quartz (SiO$_{2}$) (P3$_{2}$21), F–H complex (F$_{O}$–H$_{i}$), charge state 0; r²SCAN; net Bader charge of one silicon atom located 3.4 Å from the centre of the defect 3.24 e; net Bader charge of one oxygen atom located 3.4 Å from the centre of the defect -1.62 e; net Bader charge of one oxygen atom located 3.5 Å from the centre of the defect -1.61 e; average net Bader charge of 2 oxygen atoms at a distance of 3.7 Å from the defect centre -1.62 e; net Bader charge of one oxygen atom located 4.0 Å from the centre of the defect -1.62 e; net Bader charge of one silicon atom located 4.3 Å from the centre of the defect 3.23 e
clean Si-Co-Si trilayer-terminated CoSi$_{2}$(111), surface Si atom (bonded to 4 Co and 3 Si, and to Mo of the adsorbate; 1.5 Å below the adsorbate-free surface's top heavy atom) beside intact adsorbed MoO2Cl2, at a coverage of 0.91/nm²; r2SCAN on r2SCAN+rVV10 geometries (remark: partly dissociated, with a bond stretched by over 18%); Bader effective charge of silicon in the ground state 0.42 e; q$_{Bader}$(Si) with the core hole (hole charge included) -0.54 e
sinoite (Si$_{2}$N$_{2}$O), vacancy–H complex (V$_{O}$–H$_{i}$), charge state -1; r²SCAN; net Bader charge of one silicon atom located 1.1 Å from the centre of the defect 2.48 e; net Bader charge of one silicon atom located 1.9 Å from the centre of the defect 2.06 e; net Bader charge of one nitrogen atom located 2.3 Å from the centre of the defect -2.29 e; net Bader charge of one nitrogen atom located 2.5 Å from the centre of the defect -2.29 e; net Bader charge of one nitrogen atom located 2.7 Å from the centre of the defect -2.30 e; net Bader charge of one nitrogen atom located 2.8 Å from the centre of the defect -2.30 e
amorphous InGaZnO4 with 6.9 OH per nm², Si atom (in C6H15O3Si; bonded to 3 O, and to O of the surface) of the adsorbed product of the step O-H* + Si(OEt)4 → O-Si(OEt)3* + EtOH, coverage 0.86 per nm²; r2SCAN on r2SCAN+rVV10 geometries (remark: one small patch, and a learned potential made the glass; the surface is metastable, as it has a lower form; the product may have lower forms); Bader effective charge of silicon in the ground state 3.19 e; q$_{Bader}$(Si) with the core hole (hole charge included) 3.42 e; adsorbate's uptake of Bader electrons in response to core ionisation (overstates the charge transfer) 0.25
gaseous silicon tetrachloride (SiCl4), Si atom (bonded to 4 Cl), single molecule in vacuum; r2SCAN on r2SCAN+rVV10 geometries; Bader effective charge of silicon in the ground state 2.91 e; q$_{Bader}$(Si) with the core hole (hole charge included) 2.38 e
ruthenium (0001) bearing a complete H adlayer in the fcc positions, Si atom (in C9H24NO3Si, which has no bond to the surface; bonded to 3 O and C) of reacted (3-aminopropyl)triethoxysilane (turned into C9H24NO3Si (with H from the slab, with no bond to the surface)), at a coverage of 0.63/nm²; r2SCAN on r2SCAN+rVV10 geometries (remark: other products may be lower); Bader effective charge of silicon in the ground state 3.09 e
bare (100)-oriented silicon surface with asymmetric dimers in a primitive (2×2) pattern, surface Si atom (bonded to 3 Si, and to In of the adsorbate; 0.2 Å below the adsorbate-free surface's top heavy atom; one of 2 alike) beside intact adsorbed InCl3, at a coverage of 0.85/nm²; r2SCAN on r2SCAN+rVV10 geometries (remark: partly dissociated, with a bond stretched by over 18%; at best metastable, as a reacted form is lower); Bader effective charge of silicon in the ground state -0.04 e; q$_{Bader}$(Si) with the core hole (hole charge included) -1.15 e
clean NiSi(010) surface (indexed in Pnma with b as the shortest axis), surface Si atom (bonded to 4 Ni and Si, and to C of the adsorbate; 0.2 Å above the adsorbate-free surface's top heavy atom) beside reacted CH2F2 (split into CH2F (on Si) and F (on Si)), at a coverage of 0.89/nm²; r2SCAN on r2SCAN+rVV10 geometries (remark: the thin slab distorts; the surface is metastable, as it has a lower form; other products may be lower); Bader effective charge of silicon in the ground state 0.92 e; q$_{Bader}$(Si) with the core hole (hole charge included) 0.00 e
TaC (Fm-3m), Si on C's site; r²SCAN; Si Bader charge -1.06 e; magnetic moment on the Si atom 0.0 μ_B; V$_{rel}$ 11.2 Å³; shortest Si-Ta interatomic distance 2.41 Å
β-Si$_{3}$N$_{4}$, N interstitial, charge -3, atom: Si with 4 N at 1.64 to 1.77 Å, 5.2 Å from the defect; r²SCAN; ground-state partial charge on silicon from Bader analysis 3.07 e; Bader charge difference Δq of Si (defective minus pristine crystal) -0.01 e
hydroxylated (001) surface of monoclinic HfO$_{2}$ with 7.6 bridging OH groups per nm², Si atom (in C3H9Si; bonded to 3 C, and to O of the surface) of reacted SiMe3Cl (split into C3H9Si (on O) and Cl (on Hf)), at a coverage of 0.95/nm²; r2SCAN on r2SCAN+rVV10 geometries (remark: other products may be lower); Bader effective charge of silicon in the ground state 2.88 e; q$_{Bader}$(Si) with the core hole (hole charge included) 2.09 e; adsorbate's uptake of Bader electrons in response to core ionisation (overstates the charge transfer) 0.26
Ir(111), with a quarter layer of O in fcc hollows (2×2), Si atom (bonded to 2 H, and to O and Ir of the surface) of intact adsorbed SiH2, coverage 0.98 per nm²; r2SCAN on r2SCAN+rVV10 geometries (remark: at best metastable, as a reacted form is lower; a bond of the surface opens); Bader effective charge of silicon in the ground state 2.55 e; q$_{Bader}$(Si) with the core hole (hole charge included) 1.60 e; adsorbate's uptake of Bader electrons in response to core ionisation (overstates the charge transfer) 1.25